Formula, System, Functional, Remark, Zinc-67 quadrupolar coupling C_Q [MHz]
amorphous InGaZnO4 of low density (4.75 g/cm³), "Zn atom (bonded to 4 O at 1.89 to 2.12 Å), defect-free, quenched sample 1", r2SCAN with semicore states, such values missed their lab check; a learned potential made the glass, 23.7